Simulation summary

an unsupported 6-cation-layer HfO2 (010) slab cleaved from the monoclinic P21/c phase (double-sided H2O adsorption, 1 per side per 26 Å² cell) was studied in r2SCAN+rVV10 (remark: not checked against measurements; sensitive to the arrangement of H), where its absolute value of the vacuum-level discontinuity across the film equals 0.30 eV and its IP − IP_bare (each from the bulk valence band edge and averaged over both faces) equals -1.30 eV.

Within LDA on r2SCAN+rVV10 geometries, an isolated TiO2(001) slab of 6 cation layers cleaved from bulk anatase (I41/amd) (2×2 slab, coverage of 3 NH3 per 57 Å² on each face) (remark: not checked against measurements; sensitive to the arrangement of H) is found to have an absolute value of the vacuum-level discontinuity across the film of 0.52 eV.

Within LDA on r2SCAN+rVV10 geometries, a free-standing (-111) film of 5 cation layers cut from monoclinic (P21/c) ZrO2 (with 1 H2O taken up on each face per 44 Å² cell) (remark: not checked against measurements; sensitive to the arrangement of H) is found to have an absolute value of the vacuum-level discontinuity across the film of 0.00 eV.

an unsupported (110) nanosheet comprising 6 cationic layers of t-Hf0.5Zr0.5O2 (P42/nmc) (cations ordered in alternating Hf and Zr planes, 1 H2O added to each face of the 26 Å² surface cell, Miller indices for a 3.6 × 3.6 × 5.2 Å cell) was studied in r2SCAN+rVV10 (remark: not checked against measurements; it may have no barrier to the lower form; sensitive to the arrangement of H; only metastable), where its absolute value of the vacuum-level discontinuity across the film equals 0.02 eV and its IP − IP_bare (each from the bulk valence band edge and averaged over both faces) equals -0.98 eV.